compound  symmetry  functional  remark  total energy with respect to the Amm2 structure [meV per atom]
TaCoNi2  No. 139  RPA@r²SCAN  -  29.38
cubic BaTiO3  Pm-3m  MACE-MPA-0 (machine-learned potential)  -  12.06
zinc blende Sn0.5Ge0.5  -  AM05  doubtful: it includes the strain energy of another functional's geometry  -101.8
AgSbTe2  R-3m  HSE12  doubtful: it includes the strain energy of another functional's geometry  -130.0